Calculated properties

With r2SCAN meta-GGA, we obtain for MgMnAu2 (space group P4/mmm) a resistivity times mean free path along worst axis of 10.2 ×10⁻¹⁶ Ω m² and a spin polarisation of current of 15 %.